First-principles data

Rh4ZnGa3 [R-3m, #166] by r²SCAN -> formation energy -0.73 eV per atom
VCo2Pt3 [Cmmm, #65] by r²SCAN -> formation energy -0.32 eV per atom
Pd3Cu3Zn2 [Pmmm, #47] by r²SCAN -> formation energy -0.32 eV per atom
Ba3NbV2O9 [Cm, #8] by r2SCAN+U -> formation energy -3.07 eV per atom
Mg6Bi2PN [Fm-3m] by r²SCAN -> formation energy -0.57 eV per atom
Y2ZnGe3 [Pnma, #62] by r²SCAN -> formation energy -0.73 eV per atom
PdSn [P63/mmc, #194] by r²SCAN -> formation energy -0.49 eV per atom
Mg5PdPt4 [P4/mmm] by r²SCAN -> formation energy -0.88 eV per atom
Cs3Tl2InCl6 [C2/m, #12] by r2SCAN+rVV10 -> formation energy -1.69 eV per atom
RbRaUO4 [I4mm, #107] by r2SCAN+U -> formation energy -3.10 eV per atom
Ca3Ga2As4 [Pnnm] by r²SCAN -> formation energy -1.04 eV per atom
Y2W4Al3C3 i-MAX phase by r²SCAN -> formation energy -0.36 eV per atom